Computed values

Compound & Case & Method & Remark & Result \\
\hline
near-interface V_O plus F for SiO2 on Si(001) (interface model 3) & at a depth of 5.6 Å in amorphous SiO2 from interface 1 & r²SCAN & one site in one model; not checked against measurements & dissociation energy for release of a free F atom, defect charge q = 0 in both initial and final states 4.58 eV; F binding energy with respect to the isolated atom, Fermi energy at the valence-band edge of Si (positive if binding is favourable) 5.30 eV; BE relative to gas-phase atomic F (E_F = (E_C + E_V)/2 of Si, positive = favorable binding) 4.92 eV; fluorine binding energy referenced to the free atom for a Fermi level at the silicon conduction band edge (positive when bound) 4.58 eV \\
V_N–F pair near the SiO2/GaN heterointerface on the polar faces & in the GaN, 1.3 Å away from interface 1 with SiO2, gallium face (0001) & HISS & one site in one model; the defect moves or rebonds away from this site; includes a wider rearrangement of the stack; a lower state of another sort isn't counted; its rebonding leaves an atom further out short of a bond; not checked against measurements & energy released on binding a free F atom when E_F lies at the top of the GaN valence band 2.11 eV; binding energy relative to an isolated F atom with the Fermi level at midgap of GaN (positive = bound) 4.14 eV \\
an O vacancy with added F near the interface of SiO2 on Si0.75Ge0.25(001) strained to Si & 0.4 Å into the amorphous SiO2 from interface 1 & HSE06 & one site in one model; not checked against measurements & dissociation energy for release of a free F atom, defect charge q = +1 in both initial and final states 7.32 eV; energy released on binding a free F atom when E_F lies at the top of the Si0.75Ge0.25 valence band 4.56 eV; binding energy relative to an isolated F atom with the Fermi level at midgap of Si0.75Ge0.25 (positive = bound) 4.10 eV \\
substitutional N on an O site with added F near the amorphous Al2O3/amorphous InGaZnO4 interface & at a depth of 2.5 Å in amorphous InGaZnO4 from interface 1 & r²SCAN & one site in one model; not checked against measurements & dissociation energy for release of a free F atom, defect charge q = -1 in both initial and final states 3.41 eV \\
an O vacancy with added F near the interface of amorphous ZrO2 on amorphous Al2O3 & 0.1 Å into the amorphous Al2O3 from interface 1 & HISS & one site in one model; not checked against measurements & dissociation energy for release of a free F atom, defect charge q = -1 in both initial and final states 6.37 eV; fluorine binding energy (positive when bound, relative to the free atom) for E_F at the bottom of the conduction band of amorphous ZrO2 6.34 eV \\
F-containing As vacancy near the interface of Al2O3 on an In-terminated InAs(001) surface & 2.0 Å deep in InAs, from interface 1 at its cation-terminated top (001) face bordering Al2O3 & HISS & one site in one model; includes a wider rearrangement of the stack; the defect moves or rebonds away from this site; its depth differs with its charge; not checked against measurements & dissociation energy for release of a free F atom, defect charge q = +2 in both initial and final states 4.29 eV; energy released on binding a free F atom when E_F lies at the top of the InAs valence band 3.75 eV; binding energy relative to an isolated F atom with the Fermi level at midgap of InAs (positive = bound) 4.03 eV \\
V_N + F near the Al2SiO5/GaN(0001) interface & in the GaN, 0.8 Å away from interface 2 with Al2SiO5, nitrogen face (000-1) & r²SCAN & one site in one model; includes a wider rearrangement of the stack; its depth differs with its charge; not checked against measurements & dissociation energy for release of a free F atom, defect charge q = 0 in both initial and final states 5.36 eV; F binding energy relative to the gas-phase atom (positive when bound, electron chemical potential at the GaN CBM) 4.92 eV \\
regular Si-Si bond with an added F atom near the SiO2/relaxed Si0.25Ge0.75(001) interface & located in Si0.25Ge0.75, interface 2 at a distance of 0.7 Å & HSE06 & one site in one model; the passivant doesn't stay bonded at the defect; the defect moves or rebonds away from this site; not checked against measurements & binding energy relative to an isolated F atom with the Fermi level at midgap of Si0.25Ge0.75 (positive = bound) 4.04 eV; F binding energy relative to the gas-phase atom (positive when bound, electron chemical potential at the Si0.25Ge0.75 CBM) 4.45 eV \\